First-principles data

## cubic AgNi₂Sn [F4̄3m]
WC results
lowest optical phonon at the zone centre (negative if imaginary): 146.4 cm⁻¹

## monoclinic O₅SSr₂ [C2/m]
GGA-PBEsol results
lowest optical phonon at the zone centre (negative if imaginary): 29.94 cm⁻¹

## HfCr2N3 [I4/mmm]
MACE-MPA-0 (machine-learned potential) results
lowest optical phonon at the zone centre (negative if imaginary): 83.14 cm⁻¹

## SiO2 [P6422], +4.5% biaxial strain in the (0001) plane, other dimensions held
GGA-PBE results
lowest optical phonon at the zone centre (negative if imaginary): 128.1 cm⁻¹